Compound & Symmetry & System & Method & Remark & Result \\
\hline
Ru(0001)-(2×2) with 0.25 ML of O in hcp sites & - & I atom (bonded to Si) of intact adsorbed SiI4, coverage 0.99 per nm² & RPBE ΔSCF on r2SCAN+rVV10 geometries & not checked against measurements; at best metastable, as a reacted form is lower; a charge-transfer final state, so the main line may lie higher & ΔBE(I 3d5/2) vs. I bonded to Si in SiI4(g) (adsorbate-free surface work function Φ added) -2.12 eV \\
ordered Hf0.5Zr0.5O2 & Pc, #7 & carbon dopant on an oxygen site (C_O), on the O site with 1 Hf + 2 Zr neighbours at a mean 2.11 Å, net spin 1 μB at charge +1 and 0 μB at charge 0, in a metastable form at charge +1 & r2SCAN meta-GGA & one charge is never the lowest (negative U); such barriers missed their lab check, and real ones can be far lower & classical barrier for electron capture at charge state +1 (configuration-coordinate diagram) 0.48 eV; activation barrier for capture of an electron at charge +1, Marcus model 0.34 eV \\